{"compound": "PSbSr₂Zn", "space_group": "P6̄m2, #187", "system": "(101̄0) surface plane", "method": "r2SCAN meta-GGA", "surface energy [J/m²]": 0.32}